DFT results

Formula & Space group & Method & Theoretical band gap E_g [eV] \\
\hline
Bi7Sb & R3m & hybrid DFT (HSE06) & 0.00 \\